DFT results

At the r2SCAN+rVV10 level, the (11-20) face of rhombohedral LiCrSe2 [R-3m, No. 166] (d_slab = 3.7 Å) shows a net spin moment of 0.8 Bohr magnetons per atom.

According to r²SCAN, Y6Ni2Li3CuAl6 [P-6] (remark: doubtful: it includes the strain energy of another functional's geometry) has an excess enthalpy over a mechanical mixture of P-62m Y3NiCu2Al3 and P-62m Y3NiLi2Al3 of 3.662 meV per atom.

According to PBEsol, the (11-20) face of wurtzite MnTe (d_slab = 4.4 Å) (remark: not the ground state) has an E_vac − E_CBM of 4.4 eV.

At the r²SCAN level, tetragonal Mg5La2Sc [I4/mmm, No. 139] shows an a of 5.094 Å, a lattice constant c of 16.50 Å, a crystal density of 3.445 g/cm^3, a nearest-neighbor distance averaged over all atoms of 3.167 Å and a shortest interatomic distance of 3.096 Å.